crystal & system & method & remark & result \\
\hline
bare Cu(111) surface & inhibitor layer of tris(dimethylamino)(methyl)silane (bound by SiMe(NMe2)3 → SiC7H20N3* + ½ H2), 1.48 nm² cell & rev-vdW-DF2//r2SCAN+rVV10 & r2SCAN+rVV10 missed its lab check on layers' densities and losses; the full layer is unfavourable at 200 °C and 100 Pa; this layer may not form & reaction energy per added molecule from 1.3 to 2 per nm² 0.10 eV; reaction energy per added molecule from 2 to 2.7 per nm² 0.63 eV \\
clean alpha-Al$_{2}$O$_{3}$ (0001) & ordered monolayer of the sulfonic acid C18H38O3S (R-SO3H → RSO3* + H*, R = octadecyl, H* on a surface anion) & BEEF-vdW on rev-vdW-DF2 geometries & not checked against measurements; a small difference, which magnifies errors & energy change per molecule added on taking the packing density from 2.56 to 3.41 per nm² (negative if energy is released) -4.4 eV; energy change per molecule added on taking the packing density from 3.41 to 5.11 per nm² (negative if energy is released) -1.0 eV \\